[r2SCAN + T-matrix and Boltzmann transport] wurtzite ZnO (space group P63mc), interstitial N, charge +1, 2 unpaired electrons, no free-carrier scattering, 1e20 defects/cm³ (remark: this method missed its lab check on dopants that give free carriers; the defect's scattering is probably a little low; leaves out scattering by the defect's spin or reorientation; rough, as an atom is too loosely held to be harmonic): average rate of phonon scattering by defects at 1.5 THz = 1.8 ns⁻¹, average rate of phonon scattering by defects at 2 THz = 10 ns⁻¹, average rate of phonon scattering by defects at 3 THz = 56 ns⁻¹, average rate of phonon scattering by defects at 4 THz = 52 ns⁻¹